Crystal	System	Functional	Remark	Quadrupole coupling C_Q of ¹⁷O [MHz]
low-density amorphous InGaZnO₄ (5.53 g/cm³)	O atom (bonded to 1 Ga and 3 Zn at 1.87 to 2.08 Å), defect-free, melt-quenched sample 1	r2SCAN with semicore states	such values missed their lab check; a learned potential made the glass	-1.26